Computed values

PBE0-D3(BJ) gives gaseous BiI (remark: spin-orbit coupling is treated only roughly) a distance from the central Bi to the ligand I atom of 2.767 Å, a partial charge on the central Bi from IAO population analysis of 0.20 e and a net atomic charge of the central bismuth atom by Bader partitioning of 0.36 e.
ωB97X-D3(BJ) gives gaseous BiI2⁻ (triplet, anion of: bismuth diiodide) a distance from central Bi to ligand I of 2.988 Å and a bond angle ∠(I–Bi–I) of 180 degrees.